Q: What does ωB97M-V/SMD//B3LYP-D4 give for the aqueous-phase Si-O bond breaking of the silylated oxide or low-k film cluster model SiH(CH3)2-OSiH3 by F⁻ (microsolvated by 3 extra waters, 1 mol/L etchant, associative route) (remark: this method missed its lab check)?
A: The Gibbs free energy of association of the separated reactants into the reactant complex at 25 °C is 39.5 kJ mol⁻¹, the Gibbs energy of activation Δ‡G for TS1 measured from the isolated reactants (formation of the Si-F bond, 25 °C) is 57.1 kJ mol⁻¹, the Gibbs free energy of the intermediate (adduct) relative to the separated reactants at 25 °C is 55.1 kJ mol⁻¹, the ΔG‡(TS2) with respect to the separated reactants for Si–O bond scission at 25 °C is 69.9 kJ mol⁻¹ and the product-complex free energy at 25 °C, referenced to the free reactants is 58.4 kJ mol⁻¹.